Calculated properties

Sn-doped 4H-SiC (P6₃mc, 1.3×10²¹ cm⁻³, 2.78% of C sites substituted), periodic array of neutral dopants, site beside 4 Si (hexagonal), at the undoped r2SCAN lattice, site symmetry 3m; DFT-r2SCAN (remark: not checked against measurements; another form is close in energy, and other methods may prefer it); lattice strain along c if the cell were freed 1.145 %; lattice strain perpendicular to c if the cell were freed 1.064 %; linear lattice strain per dopant density 8.12 Å³; calculated change in the band gap from the dopants' lattice strain alone -0.002 eV
Ga-doped 4H-SiC (P6₃mc, 3.0×10²¹ cm⁻³, 6.25% of Si sites substituted), periodic array of neutral dopants, site beside 4 C (hexagonal), at the undoped r2SCAN lattice, site symmetry 3m; DFT-r2SCAN (remark: not checked against measurements; another form is close in energy, and other methods may prefer it); lattice strain along c if the cell were freed 0.625 %; lattice strain perpendicular to c if the cell were freed 0.313 %; linear lattice strain per dopant density 1.38 Å³; calculated change in the band gap from the dopants' lattice strain alone -0.015 eV
4H-SiC (space group P6₃mc) with 1.56% of the C atoms replaced by P (7.6×10²⁰ cm⁻³), periodic array of neutral dopants, site beside 4 Si (hexagonal), at the undoped r2SCAN lattice, site symmetry 3m; DFT-r2SCAN (remark: not checked against measurements; another form is close in energy, and other methods may prefer it); lattice strain along c if the cell were freed 0.327 %; lattice strain perpendicular to c if the cell were freed 0.306 %; linear lattice strain per dopant density 4.14 Å³; calculated change in the band gap from the dopants' lattice strain alone 0.000 eV
Ge-doped 4H-SiC (P6₃mc, 1.3×10²¹ cm⁻³, 2.78% of C sites substituted), periodic array of neutral dopants, site beside 4 Si (quasi-cubic), at the undoped r2SCAN lattice, site symmetry 3m; DFT-r2SCAN (remark: not checked against measurements; another form is close in energy, and other methods may prefer it); lattice strain along c if the cell were freed 0.783 %; lattice strain perpendicular to c if the cell were freed 0.747 %; linear lattice strain per dopant density 5.65 Å³; calculated change in the band gap from the dopants' lattice strain alone 0.000 eV
P-doped 4H-SiC (P6₃mc, 1.3×10²¹ cm⁻³, 2.78% of Si sites substituted), periodic array of neutral dopants, site beside 4 C (quasi-cubic), at the undoped r2SCAN lattice, site symmetry 3m; DFT-r2SCAN (remark: not checked against measurements; another form is close in energy, and other methods may prefer it); lattice strain along c if the cell were freed -0.093 %; lattice strain perpendicular to c if the cell were freed -0.078 %; linear lattice strain per dopant density -0.62 Å³; calculated change in the band gap from the dopants' lattice strain alone 0.001 eV
4H-SiC (P63mc) with Sn on 2.08% of the C sites (1.0×10²¹ cm⁻³), periodic array of neutral dopants, site beside 4 Si (hexagonal), at the undoped r2SCAN lattice, site symmetry 3m; DFT-r2SCAN (remark: not checked against measurements; another form is close in energy, and other methods may prefer it); lattice strain along c if the cell were freed 0.824 %; lattice strain perpendicular to c if the cell were freed 0.793 %; linear lattice strain per dopant density 7.97 Å³; calculated change in the band gap from the dopants' lattice strain alone 0.000 eV
R3m-structured InGaZnO4 with 7.7×10²⁰ F atoms per cubic centimeter in place of 1.56% of its O atoms, crystal with Ga and Zn in separate layers, periodic array of neutral dopants, site beside 1 Ga and 3 Zn, at the undoped r2SCAN lattice, site symmetry 3m; DFT-r2SCAN (remark: not checked against measurements; another form is close in energy, and other methods may prefer it); lattice strain along c if the cell were freed 0.333 %; lattice strain perpendicular to c if the cell were freed 0.090 %; linear lattice strain per dopant density 2.23 Å³; calculated change in the band gap from the dopants' lattice strain alone -0.024 eV
SnO2 (tetragonal, P42/mnm) with 3.12% S occupancy of the O site (1.7×10²¹ cm⁻³), periodic array of neutral dopants, at the undoped r2SCAN lattice, site symmetry m; DFT-r2SCAN (remark: not checked against measurements; another form is close in energy, and other methods may prefer it); lattice strain along c if the cell were freed 0.493 %; lattice strain perpendicular to c if the cell were freed 0.856 %; linear lattice strain per dopant density 4.26 Å³; calculated change in the band gap from the dopants' lattice strain alone -0.246 eV
As-doped 4H-SiC (P6₃mc, 1.0×10²¹ cm⁻³, 2.08% of C sites substituted), periodic array of neutral dopants, site beside 4 Si (hexagonal), at the undoped r2SCAN lattice, site symmetry 3m; DFT-r2SCAN (remark: not checked against measurements; another form is close in energy, and other methods may prefer it); lattice strain along c if the cell were freed 0.538 %; lattice strain perpendicular to c if the cell were freed 0.513 %; linear lattice strain per dopant density 5.17 Å³; calculated change in the band gap from the dopants' lattice strain alone 0.000 eV
Sb-doped ZnO (P63mc, 2.78% of Zn sites substituted, 1.2×10²¹ cm⁻³), neutral impurities periodically arranged on sites of 3m symmetry, cell dimensions from r2SCAN for the undoped crystal; DFT-r2SCAN (remark: not checked against measurements; another form is close in energy, and other methods may prefer it); lattice strain along c if the cell were freed 1.028 %; lattice strain perpendicular to c if the cell were freed 0.228 %; linear lattice strain per dopant density 4.21 Å³; calculated change in the band gap from the dopants' lattice strain alone -0.032 eV